Calculated properties

Crystal; Space group; Case; Functional; Remark; Result
amorphous InGaZnO4 cooled from the melt at 270 K/ps; -; Ga atom (bonded to 4 O at 1.82 to 1.89 Å), defect-free, quenched sample 5; r2SCAN; "such values missed their lab check; a learned potential made the glass"; "⁷¹Ga QCC (C_Q) -15.7 MHz; quadrupolar asymmetry 0.75"
wurtzite AlN; P63mc; Sn on Al's site, charge +1, atom: N with 3 Al at 1.90 to 1.91 Å and 1 Sn at 2.03 Å, 2.0 Å from the defect; HSE06 ΔSCF on r2SCAN geometries; such values missed their lab check; N 1s core-level binding energy shift from the defect-free crystal 1.01 eV